Calculated properties

Formula; Symmetry; Method; Result
YZr2Cu6; P6/mmm; r2SCAN; "number of electrons in occupied 4d states per Y atom 2.5; yttrium 4d band centre (filled states only, Fermi level at zero) -2.38 eV; number of electrons in occupied 4d states per Zr atom 3.3; zirconium 4d band centre (filled states only, Fermi level at zero) -2.15 eV; number of electrons in occupied 3d states per Cu atom 9.7; copper 3d band centre (filled states only, Fermi level at zero) -3.27 eV"
Sc₅ZrAl₃; P6₃/mcm; r2SCAN; "number of electrons in occupied 3d states per Sc atom 1.8; scandium 3d band centre (filled states only, Fermi level at zero) -1.33 eV; number of electrons in occupied 4d states per Zr atom 3.1; zirconium 4d band centre (filled states only, Fermi level at zero) -1.34 eV; number of electrons in occupied 3p states per Al atom 2.7; aluminum 3p band centre (filled states only, Fermi level at zero) -1.86 eV"